DFT results

* tetragonal InGaSb$_2$ (100) [zincblende (110)]/hexagonal WSe$_2$ (0001) stack: r2SCAN+rVV10 with HSE06 band edges barrier height for holes going from the film to the substrate 0.664 eV, barrier height for electrons going from the substrate to the film -0.640 eV
* SrF$_2$ (111) (fluorite type)/CuPd (110) interface: r2SCAN+rVV10 with HSE06 band edges n-SBH 3.84 eV
* tetragonal Mo$_3$B$_2$ (201)/cubic HfO$_2$ (110) stack: r2SCAN+rVV10 (remark: this method failed a lab check: work of separation) interfacial work of separation 2.15 J m-2
* cubic YPd$_3$ (111)/rhombohedral RbErO$_2$ (0001) stack: r2SCAN+rVV10 shortest interfacial contact distance 3.60 Å, interface dipole Δ 2.67 eV
* trigonal HfSe$_2$ (0001)/orthorhombic ScAlN$_2$ (110) [wurtzite (10-10)] stack: r2SCAN+rVV10 with HSE06 band edges barrier height for holes going from the film to the substrate -0.173 eV, barrier height for electrons going from the substrate to the film -3.38 eV
* cubic RuS$_2$ (100)/monoclinic Ba$_2$ZnO$_3$ (001) stack: r2SCAN+rVV10 interfacial work of separation 0.852 J m-2, shortest interfacial contact distance 2.14 Å, interface dipole Δ 1.47 eV
* monolayer MoSTe stacked on monolayer HfNI: r2SCAN+rVV10 with HSE06 band edges barrier height for electrons going from the bottom layer to the top layer 0.600 eV
* bcc Ta (110)/monoclinic Ga$_2$O$_3$ (100) stack: r2SCAN+rVV10 (remark: this method failed a lab check: work of separation) interfacial work of separation 2.25 J m-2
* tetragonal Mo$_5$Si$_3$ (110)/tetragonal Cu$_2$CdSiTe$_4$ (110) stack: r2SCAN+rVV10 shortest interfacial contact distance 2.31 Å, interface dipole Δ -0.313 eV
* Cd$_{0.4375}$Zn$_{0.5625}$Se/Cd$_{0.1875}$Zn$_{0.8125}$Se (substrate: Zn$_{0.75}$Cd$_{0.25}$Se(001)): HSE06+SOC barrier height for electrons going from the first layer to the second layer 0.221 eV, barrier height for holes going from the first layer to the second layer 0.0326 eV, calculated band gap of the first layer 1.79 eV, calculated band gap of the second layer 2.04 eV
* monoclinic ZrTe$_3$ (001)/orthorhombic TiSi (001) stack: r2SCAN+rVV10 interfacial work of separation 0.974 J m-2, shortest interfacial contact distance 2.79 Å, ΔΦ (film relative to the substrate) 0.975 eV
* Pbcn CaNb2O6(010) on R-3c Al2O3(01-12): r2SCAN+rVV10 interfacial work of separation 2.21 J m-2, shortest interfacial contact distance 1.82 Å, interface dipole Δ -0.376 eV
* Cmcm CaAg(001) on Fm-3m Mg2Ge(110), fit 3: r2SCAN+rVV10 (remark: this method failed a lab check: work of separation) interfacial work of separation 1.35 J m-2
* cubic ZnSe$_2$ (110)/orthorhombic LaYO$_3$ (001) stack: r2SCAN+rVV10 interfacial work of separation 1.34 J m-2, shortest interfacial contact distance 1.92 Å
* Nb–BP (110) interface: DFT-r2SCAN γ$_{int}$ 0.442 J m-2
* film of orthorhombic Cu$_2$GeTe$_3$ (010) on cubic GaAs (100): r2SCAN+rVV10 with HSE06 band edges (remark: this method failed a lab check: a barrier's change between two metals on one substrate) n-SBH 0.767 eV, p-SBH 0.539 eV
* bcc Ta (100)/trigonal SrMg$_2$Bi$_2$ (10-11) stack, lattice match 3: r2SCAN+rVV10 (remark: this method failed a lab check: work of separation) interfacial work of separation 1.53 J m-2
* HfGe2 on Si(001): r2SCAN with HSE06 band edges n-SBH 0.398 eV, p-SBH 0.721 eV
* trigonal CaZn$_2$As$_2$ (0001)/c-BN (110) stack: r2SCAN+rVV10 with HSE06 band edges barrier height for holes going from the film to the substrate 3.49 eV, barrier height for electrons going from the substrate to the film -1.08 eV
* orthorhombic Mg$_2$ZnO$_3$ (No. 71): DFT-r2SCAN modulus of elasticity in shear 111 GPa, modulus of elasticity 274 GPa
* rhombohedral MgAl$_2$Se$_4$ (0001)/cubic SrTiO$_3$ (100) stack: r2SCAN+rVV10 interfacial work of separation 0.317 J m-2, shortest interfacial contact distance 3.14 Å, interface dipole Δ -0.224 eV
* film of fcc Pt (100) on triclinic HfZrO$_4$ (101) [baddeleyite (-101)]: r2SCAN+rVV10 with HSE06 band edges (remark: this method failed a lab check: a barrier's change between two metals on one substrate) n-SBH 2.71 eV, p-SBH 2.66 eV
* tetragonal Hf$_8$N$_5$ (No. 115): DFT-r2SCAN mean atomic volume 14.2 Å3/atom
* monolayer CF stacked on monolayer SnS$_2$: HSE06 with r2SCAN's spin-orbit shift calculated band gap of the bottom layer 2.46 eV, calculated band gap of the top layer 4.91 eV